First-principles data

When CuFeV4O12 (P-1, no. 2) (ε_[100] = +1%, uniaxial) is calculated with DFT-LDA, the net magnetic moment is 0.28 μB per atom.
We ran PET-OMat-S (machine-learned potential) on ordered CsBa1.5Sr1.5 (R3m, no. 160) (ε_[0001] = +2%, uniaxial) and found that its energy relative to the unstrained cell is 1.343 meV/atom and its uniaxial stress, positive in tension is 0.311 GPa.
When sarcopside-type Ni3P2O8 (external pressure of 3 GPa) is calculated with DFT (PBEsol) (remark: doubtful), the mean electron effective mass is 3.11 electron masses.
When NaCl-type AgI is calculated with DFT (PBEsol), the Poisson's ratio (Hill average) is 0.365, the longitudinal speed of sound in a polycrystal is 3.005 km/s, the transverse speed of sound in a polycrystal is 1.387 km/s and the elastic Debye temperature is 155.5 K. In the lab, AgI (B3, F-43m) shows a longitudinal speed of sound of 2.28 km/s (polycrystal). In the lab, AgI (phase not stated) shows a transverse speed of sound of 0.88 km/s (298 K). In the lab, AgI (wurtzite, P63mc) shows a Poisson's ratio of 0.413 (298 K, Hill average of measured single-crystal constants, ultrasonic pulse). In the lab, AgI (zincblende, F-43m) shows a Debye temperature of 134 K.
When PbFe2SnO6 (P4/mmm, no. 123) is calculated with SevenNet-0 (machine-learned potential), the shear modulus (Hill average) is 26.96 GPa, the Young's modulus (Hill average) is 75.60 GPa, the elastic constant C11 is 146.8 GPa, the elastic constant C12 is 133.5 GPa, the elastic constant C13 is 103.5 GPa and the elastic constant C33 is 181.6 GPa.
We ran r2SCAN meta-GGA on Fe3Pb (Fm-3m, no. 225) and found that its lowest optical phonon at the zone centre (negative if imaginary) is 145.5 cm⁻¹.
When ordered Na0.5K0.5Cl (P4/mmm, no. 123) is calculated with DFT (PBE), the formation energy is -1.88 eV per atom.
We ran DFT (PBE) on IrAgCu2 (P2/m, no. 10) and found that its computed band gap is 0.00 eV.
When LiLaZn4Ge4 (P4mm) (-3% uniaxial strain along [110]) is calculated with DFT (PBEsol), the computed band gap is 0.00 eV.
We ran DFT (PBE) on AgGeF6 (P-1, no. 2) and found that its volume is 14.5 Å³ per atom.
We ran DFT (PBEsol) on ordered InP0.5Sb0.5 (R3m, no. 160) (in the In2AsSb lattice) and found that its mean distance to the nearest neighbour is 2.659 Å and its mean distance from the P site to its 4 nearest neighbours is 2.658 Å.
When Mg2VP2O9 (I4cm, no. 108) is calculated with r2SCAN meta-GGA, the net magnetic moment is 0.07 μB per atom.
We ran MACE-MPA-0 (machine-learned potential) on Ni3Zn3Sn2 (Pmm2, no. 25) and found that its bulk modulus is 95 GPa.
When Cu8O3S (P-42m, no. 111) (+2% [110] uniaxial strain, lateral dimensions fixed) is calculated with MACE-MPA-0+D3(BJ) (machine-learned potential) (remark: doubtful: it relaxed to a cell whose proportions differ from the given one's by over 8%), the energy relative to the unstrained cell is 1.427 meV/atom and the uniaxial stress, positive in tension is 1.587 GPa.
When CdVO2Se (P4/mmm, no. 123) is calculated with DFT (PBE) (remark: doubtful: it includes the strain energy of another functional's geometry), the formation energy is -1.28 eV per atom.
When Sn2PbSiO8 (P2, no. 3) is calculated with SevenNet-0 (machine-learned potential), the lowest optical phonon at the zone centre (negative if imaginary) is 105.1 cm⁻¹.